First-principles data

When PbC2N2H7I2Br in P1 is calculated with optB86b-vdW, the atomic volume is 17.2 Å³/atom.
When AgIr2HfMg2(001) surface in P4/mmm is calculated with DFT-r2SCAN, the surface energy γ is 0.97 J/m2.
When 1T'''-MoS2(0001) surface in P31m is calculated with r²SCAN+rVV10, the surface energy γ is 0.20 J/m2.
When ReW2C3(10-11) surface in R32 is calculated with DFT-r2SCAN, the E_vac − E_F is 4.28 eV.